Calculated properties

| formula | space group | functional | altermagnetic (AM) stabilisation energy ΔE = min(E$_{non}$-AM) − min(E$_{AM}$) [meV per magnetic atom] | avg. altermagnetic splitting ΔE$_{avg}$ [eV] | largest altermagnetic band splitting [eV] |
|---|---|---|---|---|---|
| Sr$_4$Y$_4$Mn$_2$Fe$_3$Zr$_3$O$_{24}$ | #9 | r2SCAN | 6.0 | 0.255 | 0.66 |